Simulation summary

amorphous In-Ga-Zn-O (In:Ga:Zn = 1:4:1), O atom (bonded to 2 In and 1 Ga; 2.84 Å from the defect) at an O vacancy (charge +2; the missing O was bonded to 3 Ga; nearest metals Ga at 1.8 Å, Ga at 2.1 Å, Ga at 2.3 Å, In at 2.8 Å and Ga at 3.3 Å)
functional: r2SCAN
remark: not checked against measurements; a learned potential made the glass; includes a lasting rearrangement of the glass; without the cell's charged background, about 0.2 eV higher per unit of positive charge; with the core hole its sign may differ
O 1s binding energy shift without final-state effects, relative to the O average in the defect-free film: -0.31 eV
ΔEB(O 1s, initial state) with respect to the same site in the defect-free cell: 0.21 eV

amorphous In-Ga-Zn-O (In:Ga:Zn = 1:3:2), O atom (bonded to 1 In and 2 Ga; 1.74 Å from the defect) at interstitial H (charge -1; as a hydroxyl; nearest metals Zn at 2.4 Å, In at 2.7 Å, In at 2.8 Å, Ga at 2.8 Å and Ga at 3.0 Å)
functional: r2SCAN
remark: not checked against measurements; a learned potential made the glass; it may ionize in a larger cell; metals trap two of the electrons, and in HSE06 such forms are almost never as stable as charge +1; without the cell's charged background, about 0.2 eV higher per unit of positive charge; with the core hole its sign may differ
O 1s binding energy shift without final-state effects, relative to the O average in the defect-free film: -0.23 eV
ΔEB(O 1s, initial state) with respect to the same site in the defect-free cell: -0.06 eV